* In5AlN6 in P3m1: PBEsol+D3(BJ) E_f -0.39 eV per atom
* NaAuAs in P63/mmc: PBE E_f -0.30 eV per atom
* Ta2WCo9 in P-3m1: SevenNet-l3i5 (machine-learned potential) E_f -0.22 eV per atom
* ordered W0.8Mo0.2N in P-6m2, #187: MACE-MPA-0 (machine-learned potential) E_f -0.29 eV per atom
* Fe2PtCo in Pmmm, #47: LDA (remark: doubtful) E_f -0.03 eV per atom
* TiV2NbO8 in Pm, #6: r²SCAN (remark: doubtful: it includes the strain energy of another functional's geometry) E_f -2.83 eV per atom
* NiCu2 in Fm-3m, #225: PBEsol E_f 0.50 eV per atom
* ordered InP0.5Sb0.5 in P3m1, #156: RPBE E_f -0.15 eV per atom
* Sc2InAlN4 in P4/mmm, #123: PBE E_f -1.04 eV per atom
* Ti2TaVS8 in Cmm2, #35: PBEsol E_f -1.09 eV per atom
* NiSb in Fm-3m, #225: r²SCAN (remark: doubtful: it includes the strain energy of another functional's geometry) E_f 0.05 eV per atom; vs experiment: NiSb (P63/mmc): formation enthalpy = -20 kcal/mol (298 K)
* ThGeSe in I4/mmm: PET-MAD-S 1.6 (machine-learned potential) E_f -1.50 eV per atom
* ZrS2 in Pca21, #29: r²SCAN E_f -1.71 eV per atom; vs experiment: ZrS2 (hexagonal, P-3m1): formation enthalpy = -577.4 kJ/mol (298 K)
* PbSi4CGe4 in R3m, #160: PET-OMat-S (machine-learned potential) (remark: doubtful: it includes the strain energy of another functional's geometry) E_f 0.41 eV per atom
* PC2N in P2221, #17: rSCAN (remark: doubtful: it includes the strain energy of another functional's geometry) E_f 0.94 eV per atom
* Cd4GeSiO8 in P3m1: PW91 (remark: doubtful: it includes the strain energy of another functional's geometry) E_f -1.53 eV per atom